DFT results

[r²SCAN-D4//ωB97X-D3(BJ)] gas-phase dissociative electron attachment e⁻ + ScCl2(OEt) → ScCl(OEt) + Cl⁻ (remark: not checked against measurements): thermodynamic threshold (T = 0 K) = 1.72 eV
[CCSD(T)//ωB97X-D3(BJ)] the gas-phase dissociative electron attachment e⁻ + GeCl2(C2H4) → GeCl(C2H4) + Cl⁻ (remark: not checked against measurements): thermodynamic threshold (T = 0 K) = 0.12 eV